{"formula": "β-Si3N4", "sg": "P63/m", "case": "Hf on Si's site, neutral", "xc": "DFT (PBEsol)", "remark": "its small supercell probably lowers the symmetry", "d_Hf–N (3 nearest N) [angstrom]": 1.98, "stretching force constant between hafnium and each of its 3 nearest nitrogen atoms [eV/Å²]": 19.6, "Hf–N distance (4th nearest N atom) [angstrom]": 2.00, "spring constant along the line from hafnium to the 4th closest nitrogen atom [eV/Å²]": 17.4}